compound  symmetry  functional  result
titanium manganese silicide (Ti$_{2}$MnSi$_{2}$)  Immm  r²SCAN  3d-projected local density of states at the Fermi level per eV per titanium atom 0.45; 3d-projected local density of states at the Fermi level per eV per manganese atom 0.33; 3p-projected local density of states at the Fermi level per eV per silicon atom 0.070
NbVAu  P-1  r²SCAN  4d-projected local density of states at the Fermi level per eV per niobium atom 0.73; 3d-projected local density of states at the Fermi level per eV per vanadium atom 1.05; 5d-projected local density of states at the Fermi level per eV per gold atom 0.12